Simulation summary

trigonal In2NP(11-20) surface (P3m1) (7.8 Å film) was studied in PW91, where its surface energy σ equals 0.42 J m⁻².

rock salt lithium chloride(110) surface (Fm-3m) (10.7 Å film) was studied in optB88-vdW, where its valence band maximum below the vacuum level equals 6.69 eV.

orthorhombic ZnAuGe2(100) surface (Pmn21) (6.0 Å film) was studied in DFT (PBE), where its surface energy σ equals 0.28 J m⁻².

A Te_Se center in tetragonal Ta2Se (P4/nmm) (1 in 8) was studied in optB88-vdW, where its DOS near EF (about ±0.4 eV) equals 0.557 states/eV per atom.